Simulation summary

| Formula | Space group | Case | Theory | Volume [Å³/atom] |
|---|---|---|---|---|
| AlIrMgTi | F-43m, #216 | - | DFT (r2SCAN) | 15.0 |
| P2SnZn | P-4m2, #115 | +1% biaxial strain in the (001) plane | MS2 | 22.7 |